Calculated properties

| formula | system | theory | remark | stable charge state for EF from EV to EC in InP [e] |
|---|---|---|---|---|
| vacant oxygen site near the boundary between the HfO2 overlayer and indium-terminated InP(001) | 2.1 Å into the amorphous HfO2 from interface 1, the upper cation-terminated (001) face of InP against HfO2, at a site bonded to 3 Hf | DFT-HSE06 | one site in one model; shallow levels aren't counted; includes a wider rearrangement of the stack; a lower structure may be missing | 2 |